CdAlSbSe (R3m, rhombohedral) / HLE17 / calculated minimum direct band gap: 1.167 eV